Calculated properties

Within r2SCAN meta-GGA, S substituted for Si at the coincidence interface of tetragonal MoSi<sub>2</sub>(110) and the Ti(0001) surface (most strongly compressed Si site, area per solute 0.71 nm², surface cells matched 4:9, θ = 0.1°, ε(Ti) = 2.8% and 2.5%) (remark: not checked against measurements; an idealized interface, with no sites tried inside the Ti; a lower structure may exist; a lower, rearranged form isn't counted) is found to have an E<sub>seg</sub> relative to a substitutional site in bulk MoSi<sub>2</sub> (negative if bound) of -1.64 eV.
Within RPBE, B substituting for Si at the coincidence interface of tetragonal MoSi<sub>2</sub>(110) with Si-terminated 3C-SiC(111) (0.71 nm² of interface per solute atom, surface cell ratio 4:9, relative rotation 0.1°, residual SiC strain -2% / -2.3%) (remark: not checked against measurements; an idealized interface, with no sites tried inside the SiC; the solute relaxes over 1 Å off that site) is found to have an energy of the solute at its most stable segregation site minus that on a substitutional site in bulk MoSi<sub>2</sub> of -0.28 eV.
Within r2SCAN meta-GGA, Mn on the Si site at the coincidence interface between tetragonal MoSi<sub>2</sub>(110) and Ta-terminated TaN(0001) in the WC structure (substitutional at the most loosely packed Si site, 0.71 nm² per solute, 4:9 supercell matching, rotation 0.1°, in-plane strain in TaN of 2.8% and 2.5%) (remark: not checked against measurements; an idealized interface, with no sites tried inside the TaN) is found to have an E<sub>seg</sub> relative to a substitutional site in bulk MoSi<sub>2</sub> (negative if bound) of -0.84 eV.
Co substituting for Mo at the tetragonal MoSi<sub>2</sub>(110)/Ti-terminated TiN(111) coincidence interface (0.71 nm² of interface per solute atom, surface cell ratio 4:9, relative rotation 0.1°, residual TiN strain 0.9% / 0.6%) was studied in r2SCAN meta-GGA (remark: not checked against measurements; an idealized interface, with no sites tried inside the TiN), where its energy of the solute at its most stable segregation site minus that on a substitutional site in bulk MoSi<sub>2</sub> equals -1.82 eV.
Sb substituting for Si at the (114)[1-10] symmetric tilt grain boundary in C11b MoSi2 (substituting for Si 1.6 Å from the boundary plane, one solute atom per 0.81 nm²) was studied in r2SCAN meta-GGA (remark: not checked against measurements), where its E<sub>seg</sub> relative to a substitutional site in bulk MoSi<sub>2</sub> (negative if bound) equals 0.00 eV.
Within r2SCAN meta-GGA, B substituting for Si at the coincidence interface of tetragonal MoSi<sub>2</sub>(110) with bcc Ta(110) (solute coverage 1 atom per 1.06 nm², 3:7 coincidence cell, 24.7° rotation, Ta strained 1.4% and -3.1%) (remark: not checked against measurements; an idealized interface, with no sites tried inside the Ta; the solute relaxes over 1 Å off that site) is found to have an energy of the solute at its most stable segregation site minus that on a substitutional site in bulk MoSi<sub>2</sub> of -0.23 eV.
Within DFT (PBEsol), P substituting for Si at the coincidence interface of tetragonal MoSi<sub>2</sub>(110) with O-terminated α-quartz SiO<sub>2</sub>(0001) (1.59 nm² of interface per solute atom, surface cell ratio 9:7, relative rotation 19°, residual SiO<sub>2</sub> strain 4.4% / 4%) (remark: not checked against measurements; an idealized interface, with no sites tried inside the SiO2; the partner has distorted) is found to have an energy of the solute at its most stable segregation site minus that on a substitutional site in bulk MoSi<sub>2</sub> of -0.54 eV.
Within r2SCAN meta-GGA, Mn at a Si site of the coincidence interface joining the (110) face of tetragonal MoSi<sub>2</sub> to the (0001) face of β-Si<sub>3</sub>N<sub>4</sub> (0.53 nm² of interface per solute atom, surface cell ratio 3:1, relative rotation 29.9°, residual Si<sub>3</sub>N<sub>4</sub> strain 3.1% / 2.8%) (remark: not checked against measurements; an idealized interface, with no sites tried inside the Si3N4) is found to have an energy of the solute at its most stable segregation site minus that on a substitutional site in bulk MoSi<sub>2</sub> of -1.03 eV.